Computed values

r²SCAN run on monoclinic AuKP2 (space group #15) finished: V_zz(K) = 2.03 ×10²¹ V/m², K quadrupolar asymmetry parameter η_Q = 0.17, absolute value of the nuclear quadrupole coupling constant of potassium = 2.96 MHz, highest nuclear quadrupole resonance frequency of potassium = 1.49 MHz, V_zz(P) = -9.05 ×10²¹ V/m², P quadrupolar asymmetry parameter η_Q = 0.62
r²SCAN run on monoclinic NaCdIn2P3O12 (space group #15) finished: V_zz(In) = 5.46 ×10²¹ V/m², In quadrupolar asymmetry parameter η_Q = 0.20, absolute value of the nuclear quadrupole coupling constant of indium = 102 MHz, highest nuclear quadrupole resonance frequency of indium = 16.9 MHz
r²SCAN run on KBaGdWO6 (space group F-43m) finished: V_zz(K) = 0.00 ×10²¹ V/m², V_zz(Ba) = 0.00 ×10²¹ V/m², V_zz(Gd) = 0.00 ×10²¹ V/m², V_zz(W) = 0.00 ×10²¹ V/m², V_zz(O) = -1.31 ×10²¹ V/m², O quadrupolar asymmetry parameter η_Q = 0.28
r2SCAN+rVV10 run on monoclinic C16H18FNO2 (space group #5) finished: V_zz(N) = 3.13 ×10²¹ V/m², N quadrupolar asymmetry parameter η_Q = 0.19, absolute value of the nuclear quadrupole coupling constant of nitrogen = 1.55 MHz, highest nuclear quadrupole resonance frequency of nitrogen = 1.24 MHz, V_zz(F) = 27.1 ×10²¹ V/m², F quadrupolar asymmetry parameter η_Q = 0.15